Q: What does DD-r²SCAN give for F on O's site next to interstitial H in monoclinic HfO2 [P21/c] (on the O site with 3 Hf neighbours at a mean 2.08 Å, net spin 1 μB at charge -1 and 0 μB at charge -2, in a metastable form at charge -2) (remark: one charge is never the lowest (negative U); from an extrapolated curve; such barriers missed their lab check, and real ones can be far lower)?
A: The Marcus barrier height for electron trapping at the defect with charge -1 is 0.08 eV.